Simulation summary

Formula  Symmetry  Method  Result
Mg₄Te₃I₂  No. 119  r²SCAN+rVV10 with the gap of HSE06, with independent particles  film k at 193 nm 1.81; film refractive index at 193 nm 2.15
Co3Ru  P-6m2  r²SCAN, with independent particles  film k at 193 nm 2.02; film refractive index at 193 nm 1.16; thickness for OD 3 at 193 nm 55 nm
LaAsO  No. 63  r²SCAN, with independent particles  film k at 193 nm 1.84; film refractive index at 193 nm 1.90; thickness for OD 3 at 193 nm 58 nm
perovskite BiRhO₃  -  r²SCAN with the gap of HSE06, with independent particles  film k at 193 nm 1.72; film refractive index at 193 nm 2.51
Y2Ag7O2Br7Cl2  I4/mmm  r²SCAN with the gap of HSE06, with independent particles  film k at 193 nm 1.16; film refractive index at 193 nm 2.22
Cu₃GeS₄  No. 121  r²SCAN+rVV10, with independent particles  film k at 193 nm 1.60; film refractive index at 193 nm 2.31
LuMgPt2Bi2  P-4m2  r²SCAN+rVV10, with independent particles  film k at 193 nm 2.36; film refractive index at 193 nm 1.87; thickness for OD 3 at 193 nm 45 nm
Mn4GeSi3  Pm  r²SCAN, with independent particles  film k at 193 nm 2.65; film refractive index at 193 nm 1.85; thickness for OD 3 at 193 nm 40 nm
hexagonal lanthanum oxysulphide  No. 164  r²SCAN+rVV10 with the gap of HSE06, with independent particles  film k at 193 nm 1.04; film refractive index at 193 nm 2.73
wolframite-type gallium orthoniobate  -  r²SCAN with the gap of HSE06, with independent particles  film k at 193 nm 1.42; film refractive index at 193 nm 2.67
Ba₂GaNbO₆  No. 225  r²SCAN with the gap of HSE06, with independent particles  film k at 193 nm 1.20; film refractive index at 193 nm 2.13
CaPd₃Ti₄O₁₂  No. 204  r²SCAN with the gap of HSE06, with independent particles  film k at 193 nm 1.77; film refractive index at 193 nm 2.39
Ca₂PdSi  No. 11  r²SCAN, with independent particles  film k at 193 nm 1.40; film refractive index at 193 nm 1.09
MnRuAl3  P4mm  r²SCAN, with independent particles  film k at 193 nm 2.37; film refractive index at 193 nm 2.07; thickness for OD 3 at 193 nm 44 nm
Hf₂Zr₂C₃Cl₂  No. 164  r²SCAN+D4, with independent particles  film k at 193 nm 1.31; film refractive index at 193 nm 2.17
silicon(IV) selenide  No. 122  r²SCAN with the gap of HSE06, with independent particles  film k at 193 nm 2.13; film refractive index at 193 nm 2.28
La₂HAsO₂  No. 63  r²SCAN+D4 with the gap of HSE06, with independent particles  film k at 193 nm 1.29; film refractive index at 193 nm 2.54
HgAsO₃  No. 162  r²SCAN+rVV10 with the gap of HSE06, with independent particles  film k at 193 nm 0.63; film refractive index at 193 nm 1.84
InBr  Cmcm  r²SCAN with the gap of HSE06, with independent particles  film k at 193 nm 1.63; film refractive index at 193 nm 1.24
Zn₂TiSnN₄  No. 31  r²SCAN+rVV10 with the gap of HSE06, with independent particles  film k at 193 nm 2.00; film refractive index at 193 nm 2.66
Sr2LuTaN4  P2/c  r²SCAN with the gap of HSE06, with independent particles  film k at 193 nm 1.14; film refractive index at 193 nm 2.33
MnNi4Al3  Im-3m  r²SCAN, with independent particles  film k at 193 nm 1.95; film refractive index at 193 nm 1.79; thickness for OD 3 at 193 nm 55 nm
NbIr2B2  Cc  r²SCAN, with independent particles  film k at 193 nm 2.24; film refractive index at 193 nm 2.09; thickness for OD 3 at 193 nm 47 nm
LaIr₂Si₂  No. 139  r²SCAN, with independent particles  film k at 193 nm 2.15; film refractive index at 193 nm 2.02; thickness for OD 3 at 193 nm 49 nm
Y₂Ir₃Ge₅  No. 128  r²SCAN, with independent particles  film k at 193 nm 2.38; film refractive index at 193 nm 2.02; thickness for OD 3 at 193 nm 44 nm
LuBiCl₆  No. 146  r²SCAN with the gap of HSE06, with independent particles  film k at 193 nm 1.14; film refractive index at 193 nm 2.21
AcI₂  No. 139  r²SCAN, with independent particles  film k at 193 nm 1.97; film refractive index at 193 nm 2.74
WFe₂B₂  No. 65  r²SCAN, with independent particles  film k at 193 nm 2.41; film refractive index at 193 nm 1.84; thickness for OD 3 at 193 nm 44 nm
ordered Cd₀.₂₅Zn₀.₇₅MnS₂  No. 1  r²SCAN with the gap of HSE06, with independent particles  film k at 193 nm 1.24; film refractive index at 193 nm 2.36
Co₂AlSi₂  No. 156  r²SCAN, with independent particles  film k at 193 nm 2.57; film refractive index at 193 nm 2.40; thickness for OD 3 at 193 nm 40 nm
L12 HfPt₃  -  r²SCAN, with independent particles  film k at 193 nm 2.13; film refractive index at 193 nm 1.49
BaMg₂N₂  No. 164  r²SCAN with the gap of HSE06, with independent particles  film k at 193 nm 1.11; film refractive index at 193 nm 2.44